Calculated properties

formula; system; functional; remark; result
Mo occupying Si sites at the (211) twin boundary of C11b WSi₂; most compressed Si substitutional site, solute coverage 1/0.85 nm⁻²; r²SCAN; not checked against measurements; energy change on moving the solute from a substitutional site in bulk WSi₂ to the segregation site -1.85 eV
Mn in place of W at the coincidence heterointerface of tetragonal WSi₂(110) and Si-terminated zinc-blende (3C) SiC(111); solute replacing the most open W atom, one per 0.71 nm², 4:9 surface-cell coincidence, 0.2° rotation, strain on SiC -1.7% and -2.5%; r²SCAN; "not checked against measurements; an idealized interface, with no sites tried inside the SiC"; energy change on moving the solute from a substitutional site in bulk WSi₂ to the segregation site -0.64 eV
Mo substituting for Si at the coincidence interface of tetragonal WSi₂(110) with Ti-terminated TiN(111); solute coverage 1 atom per 0.71 nm², 4:9 coincidence cell, 0.2° rotation, TiN strained 1.2% and 0.4%; RPBE; "not checked against measurements; an idealized interface, with no sites tried inside the TiN"; energy change on moving the solute from a substitutional site in bulk WSi₂ to the most stable segregation site -2.34 eV